## CsZn4BiAs2 (P4/mmm), +2% uniaxial strain along [001], other dimensions held
HISS results
remark: doubtful
calculated energy gap: 0.4 eV

## monoclinic In$_2$AlGaSe$_4$ (Cm)
LDA results
calculated energy gap: 0.8 eV

## SiGe (Pmma)
evGW0@PBEsol results
calculated energy gap: 0.9 eV
measured: Si0.5Ge0.5 (alloy, amorphous): optical gap 1.43 eV (film, hydrogenated a-Si,Ge:H, about 50 at.% Ge, magnetron sputtered, Tauc plot)

## orthorhombic ZnSc$_2$In (Pmmm)
HSE06 results
calculated energy gap: 0.0 eV

## tetragonal Ga$_3$BP$_4$ (P-4m2)
DD-RSH-CAM results
calculated energy gap: 1.5 eV

## Be4SeO7 (F-43m)
QSGW results
calculated energy gap: 3.9 eV

## orthorhombic MgCd$_5$Te$_6$ (C222), +4.5% shear, axes [010] and [001]
HSE06 results
calculated energy gap: 1.6 eV

## trigonal BaSrZn$_2$In$_2$ (P-3m1)
rev-vdW-DF2 results
calculated energy gap: 0.0 eV

## orthorhombic CrGa (Cmcm)
mBEEF results
calculated energy gap: 0.0 eV

## Cd5SSe3Te (R3m), -1.2% uniaxial strain along [11-20]
HSE06 results
calculated energy gap: 0.7 eV

## trigonal ZrSn$_2$S$_3$Se$_3$ (P3m1), in the unit cell of ZrPt$_2$S$_3$Se$_3$
r2SCAN+D3(BJ) results
calculated energy gap: 0.2 eV

## monoclinic Cu$_2$ZnSiS$_2$Te$_2$ (C2), under biaxial strain of -1.5% in the (001) plane
DD-r2SCANH results
calculated energy gap: 1.8 eV